When an isolated Co adatom on Mo(110) with 25% Ru in the top layer is calculated with r2SCAN+rVV10 (remark: functionals disagree on its spin; the added element's arrangement is assumed), the nearest-neighbor Mo distance at the saddle point of the minimum-barrier hop is 2.38 angstrom, the elevation above the unadsorbed surface's outermost atom at the activated state of the easiest hop is 1.87 angstrom, the net atomic charge from Bader analysis at the saddle of the easiest hop is -0.14 e and the Hirshfeld spin moment (absolute value) of the diffusing adatom at the top of the lowest hopping barrier is 1.99 μB.